Calculated properties

The (110) surface of Heusler Co2MnGa (space group Fm-3m) (6.0 Å film) was studied in PBEsol, where its DOS within ~0.2 eV of E$_F$ equals 0.975 states/eV per atom, its DOS spin polarization near E$_F$ equals 3.05 % and its maximum local spin moment equals 3.082 μ_B.

The (11-20) surface of Sc4InAl (space group P-6m2) (7.4 Å film) was studied in PBEsol, where its DOS within ~0.2 eV of E$_F$ equals 1.393 states/eV per atom.

an AlAgSr$_2$(010) slab (space group P2$_1$/m, no. 11) (9.3 Å thick layer) was studied in r2SCAN+SOC, where its DOS within ~0.2 eV of E$_F$ equals 0.743 states/eV per atom.

a BiAs$_3$(0001) slab (space group R-3m, no. 166) (7.3 Å thick layer) was studied in LDA (remark: doubtful), where its DOS within ~0.2 eV of E$_F$ equals 0.192 states/eV per atom.

Within rMS-RPBEl, the (110) surface of MgPdAuZn (space group F-43m) (6.6 Å film) is found to have a DOS within ~0.2 eV of E$_F$ of 0.389 states/eV per atom.

a CuHf$_4$P(101) slab (space group P4/mcc, no. 124) (8.1 Å thick layer) was studied in r2SCAN, where its DOS within ~0.2 eV of E$_F$ equals 0.801 states/eV per atom.

a Sn$_2$In$_3$PdCa$_3$(10-10) slab (space group P-62m, no. 189) (13.1 Å thick layer) was studied in HSE03 (remark: doubtful), where its DOS within ~0.2 eV of E$_F$ equals 0.440 states/eV per atom.

The (10-10) surface of Mg3Pd2Ag3 (space group P-62m) (6.3 Å film) was studied in PBEsol (remark: doubtful), where its DOS within ~0.2 eV of E$_F$ equals 0.344 states/eV per atom.